Computed values

Y2MgRu5Si2 (space group P4/mbm) by DFT-r2SCAN => formation enthalpy -0.53 eV atom⁻¹
In1 Mn2 Pd3 (space group Cmmm, #65) by DFT-r2SCAN => formation enthalpy -0.53 eV atom⁻¹